r2SCAN meta-GGA predicts that Mn at the Σ13 symmetric tilt grain boundary of fcc Cu with boundary plane (431) and tilt axis [-111] (most open Cu substitutional site, solute coverage 1/0.98 nm⁻²) (remark: this method missed its lab check) has a solute segregation energy, referenced to a substitutional site in bulk Cu (negative values favour segregation) of -0.43 eV.

DFT (PBEsol) predicts that Si at the Cu(111)/TiN(111) coincidence interface with Ti-terminated TiN (solute coverage 1 atom per 0.66 nm², 4:3 coincidence cell, 30° rotation, TiN strained -2.4% and -2.4%) (remark: not checked against measurements; an idealized interface, with no sites tried inside the TiN) has a solute segregation energy to the lowest-energy site from a substitutional site in bulk Cu (negative if bound) of -0.55 eV.